Calculated properties

1. HCOOH* + F* → HCOO* + HF* over Ru(0001) at an F precoverage of 11.8 per nm², 1.02 nm² cell: optB88-vdW//rev-vdW-DF2 (remark: the same calculation in rev-vdW-DF2 missed its lab check on clean surfaces' barriers; only an estimate, as no saddle converged; it binds differently on the clean surface) ΔEa,app (covered − clean), with gas-phase reference states 1.62 eV
2. reaction Ir(EtCp)(CO)2* → Ir(EtCp)(CO)* + CO* on Ir(111) precovered with 1.9 (EtCp) per nm², 1.61 nm² cell: RPBE//rev-vdW-DF2 (remark: it binds differently on the clean surface) ΔEa,app (covered − clean), with gas-phase reference states 1.87 eV
3. dissociation of adsorbed CH3CH2OH to adsorbed CH3CH2O and H on Mo(110) with 2.3 preadsorbed acetylacetonate ligands per nm², 1.75 nm² cell, acac: acetylacetonate: optB88-vdW//rev-vdW-DF2 (remark: the same calculation in rev-vdW-DF2 missed its lab check on clean surfaces' barriers; the layer has a lower arrangement that the search missed; the barrier may be too high, as the path starts above the reactants' lowest state; the clean surface's cell may differ in width) ΔEa,app (covered − clean), with gas-phase reference states 0.43 eV